Within RPBE, a C dangling bond (three Si back bonds) near the interface of SiO2 with the polar faces of 4H-SiC (0.8 Å into the 4H-SiC from interface 2, the C face, (000-1), of 4H-SiC against SiO2, total charge 0, reaction: C-H + HF → C-F + H2) (remark: one path at one site in one model; an end point may not be fully relaxed; not checked against measurements) is found to have an E(initial) w.r.t. isolated passivated site (q = 0) + gas-phase HF of 0.25 eV, a transition-state energy relative to the isolated neutral passivated site and gas-phase HF of 5.39 eV, an energy of the final state with respect to the neutral passivated site alone and a free HF molecule of 2.40 eV and a ΔE(∞), reactants and products each at infinite separation of 2.04 eV.